[r2SCAN+U+rVV10] PtVO4 (space group I41md): energy of formation = -1.62 eV/atom
[r2SCAN] MnCo4Pb6 (space group Cm, monoclinic): energy of formation = 0.34 eV/atom